Simulation summary

formula & space group & measured & method & E$_{f}$ [eV per atom] \\
\hline
Bi2TeSe2 & Pnma & Bi2TeSe2 (R-3m): formation enthalpy -128 kJ/mol, or -0.265 eV/atom & r2SCAN+rVV10 & -0.35 \\
bismuth triazide & P$\bar{1}$ & - & r2SCAN+rVV10 & 0.53 \\
SnVO(PO4) & P-1 & - & r2SCAN+U & -2.30 \\
Ti$_{3}$Mg$_{2}$O$_{8}$ & P6$_{3}$mc & - & DFT-r2SCAN & -3.23 \\
Ru$_{3}$Sc$_{3}$Pa & R3m & - & DFT-r2SCAN & -0.61 \\
chalcopyrite NaPN2 & I-42d & - & DFT-HSE06 & -0.70 \\
O3-NaScO2 & R-3m & - & DFT-r2SCAN & -3.13 \\
Nb$_{3}$Rb$_{2}$Cl$_{9}$ & C2/m & - & r2SCAN+rVV10 & -1.84 \\
Ga$_{3}$Y$_{5}$ & P6$_{3}$/mcm & - & DFT-r2SCAN & -0.58 \\
VZn$_{2}$O$_{4}$ & Imma & - & DFT-r2SCAN & -2.04 \\
PrP3O9·5H2O & P-1 & - & r2SCAN+rVV10 & -1.84 \\
Cu$_{4}$Te$_{5}$S & Pmmn & - & DFT-r2SCAN & -0.02 \\
bismuth scandate & R3c & - & r2SCAN+rVV10 & -2.61 \\
Pd$_{2}$Sr$_{3}$As$_{3}$ & Cmcm & - & DFT-r2SCAN & -1.11 \\
3R-Ni$_{7}$Pr$_{2}$ & - & - & DFT-r2SCAN & -0.24 \\
Tl$_{3}$Pd$_{4}$Sr$_{2}$ & Cmce & - & DFT-r2SCAN & -0.49 \\
Ga$_{6}$Pd$_{4}$Sr & P$\bar{6}$m2 & - & DFT-r2SCAN & -0.61 \\
AuLa & Pnma & - & DFT-r2SCAN & -0.90 \\
Sm2Fe4Co13 & R3m & - & DFT-r2SCAN & -0.07 \\
In$_{5}$Cu$_{2}$Zr$_{4}$ & P2/m & - & DFT-r2SCAN & -0.34 \\
Hf$_{3}$Te & Pm$\bar{3}$m & - & DFT-r2SCAN & -0.16 \\
WC-type ZrSe & P-6m2 & - & DFT-PBEsol & -1.48 \\
SrLi$_{2}$SiS$_{4}$ & I$\bar{4}$2m & - & r2SCAN+rVV10 & -1.59 \\
Zn$_{2}$PtCa & Cmcm & - & DFT-r2SCAN & -0.66 \\